According to AM05, an In_Nb center in niobium monosulfide (space group P3m1) (1 out of 18) (remark: doubtful: it includes the strain energy of another functional's geometry) has a ΔE_sub of 3.21 eV.
At the GGA-PBEsol level, Bi substituting for Ga in wurtzite GaAs (space group P63mc) (1 in 18) shows a ΔE_sub of 2.03 eV.
At the r2SCAN+rVV10 level, a Mo_Bi center in Pd2BiTe3 (space group P-3m1) (1 out of 6) shows a ΔE_sub of 3.16 eV.
According to GGA-PBEsol, a Ti_Sb center in famatinite Cu3SbS4 (space group I-42m) (1 out of 4) has a ΔE_sub of -3.07 eV.
According to DFT-LDA, a S_As center in Fr3Cu3As2 (space group R-3m) (1 out of 8) (remark: doubtful: it includes the strain energy of another functional's geometry) has a ΔE_sub of -0.81 eV.
At the GGA-PBEsol level, a Pt_In center in chalcopyrite silver indium diselenide (1 out of 8) shows a ΔE_sub of 2.21 eV.
At the HSE level, Co substituting for Ga (4-fold site) in Ga4VO8 (space group C2/m) (1 in 8) (remark: doubtful: it includes the strain energy of another functional's geometry) shows a ΔE_sub of 2.11 eV.
According to GGA-PBEsol, a S_N center in Fe7GaN2 (space group Fm-3m) (1 out of 8) has a ΔE_sub of 1.82 eV.
According to GGA-PBEsol, a Si_Ga center (4-fold site) in YAu2Ga2 (space group Cmme) (1 out of 12) has a ΔE_sub of 0.23 eV.
At the OFR2 level, Bi substituting for Se (next to 1 Mo and 2 V) in MoVSe4 (space group Pmma) (1 in 16) (remark: doubtful: it includes the strain energy of another functional's geometry) shows a ΔE_sub of 1.80 eV.
According to HSE, a Sn_Ge center in Ca2GeS4 (space group Ama2) (1 out of 4) (remark: doubtful: it includes the strain energy of another functional's geometry) has a ΔE_sub of 0.29 eV.
At the HSE level, a C_N center in Zr5Al3N (space group P6_3/mcm) (1 out of 4) (remark: doubtful: it includes the strain energy of another functional's geometry) shows a ΔE_sub of 1.95 eV.
According to GGA-PBEsol, a Si_Al center (next to 4 As) in Al3As2Sb (space group Pmn2_1) (1 out of 12) (remark: doubtful) has a ΔE_sub of 1.64 eV.
At the HSE level, Nb substituting for Mo in VMoO5 (space group P4/n) (1 in 4) (remark: doubtful) shows a ΔE_sub of -1.08 eV.
According to r²SCAN, an Ag_Pd center in Heusler TiPd2Sn (1 out of 16) has a ΔE_sub of 1.34 eV.
At the HSE level, a Sb_N center in wurtzite indium(III) nitride (space group P6_3mc) (1 out of 18) (remark: doubtful: it includes the strain energy of another functional's geometry) shows a ΔE_sub of 2.80 eV.
At the HSE level, a Ge_Ga center in Nb6CrGa2 (space group P31m) (1 out of 6) shows a ΔE_sub of -0.82 eV.
At the GGA-PBEsol level, a Ge_Al center (site 5 of 6) in Al3N2P (space group Cm) (1 out of 36) (remark: doubtful: the cell isn't fully relaxed) shows a ΔE_sub of 2.42 eV.
According to HSE, Cu substituting for Pd in Nb2MnPd (space group P4/mmm) (1 in 8) has a ΔE_sub of 1.26 eV.
At the HSE level, a Rh_Pd center in Pd3In (space group Pm-3m) (1 out of 24) shows a ΔE_sub of 0.95 eV.
According to TM, a Hf_Ta center in TaVRh6 (space group P4/mmm) (1 out of 4) (remark: doubtful: it includes the strain energy of another functional's geometry) has a ΔE_sub of -0.67 eV.
According to GGA-PBEsol, an In_Zn center in kesterite-type Cu2ZnGeTe4 (1 out of 4) has a ΔE_sub of 0.47 eV.
At the HSE level, a K-for-Rb substitution in CsRbBr₂F₂ (space group I4mm, #107) (1 out of 5) shows a ΔE_sub of 0.02 eV.
At the r2SCAN+rVV10 level, an Ag_Mn center in MnZn2WO6 (space group R3) (1 out of 4) (remark: not the ground state; doubtful: it includes the strain energy of another functional's geometry) shows a ΔE_sub of 4.00 eV.